DFT results

| crystal | symmetry | theory | result |
|---|---|---|---|
| Sn2OF2 | C2/m | an optimally tuned hybrid (PBE-based) | tuned share of exact exchange at short range 41.9 %; spread of the Wannier function that it's tuned on 2.09 Å² |
| Mg4O3(CN2) | R-3m | r2SCAN, averaged at 300 K | mean hole mass 2.74 mₑ |
| YAuS2 | R-3m | r2SCAN meta-GGA | volume 26.7 Å³/atom |
| Ti2MoAl | Fm-3m | r2SCAN meta-GGA | formation energy -0.35 eV/atom |